Calculated properties

harmonic transition-state theory on RPBE//rev-vdW-DF2 predicts that the surface reaction HCOOH_ads → HCO_ads + OH_ads on Ru(10-15) with an O precoverage of 8.9 × 10¹⁴ atoms/cm² (A = 1.35 nm²) (remark: the barrier may be too high, as the path starts above the reactants' lowest state; the layer rearranges into a higher form than its reference, and a lower one may exist; the search may have missed a lower arrangement of the layer; any barrier to entering the layer is left out) has a log10 of the reaction probability per collision from the gas (300 °C, if the layer doesn't block it) of -16.2. harmonic transition-state theory on RPBE//rev-vdW-DF2 gives the reaction MoBr4* → MoBr3* + Br* on Mo(110) precovered with 10.7 CO per nm² (1.12 nm² cell) (remark: any barrier to entering the layer is left out; may be too fast, as any rise to the separated fragments isn't counted) a log10 of the reaction probability per collision from the gas (300 °C, if the layer doesn't block it) of -17.1.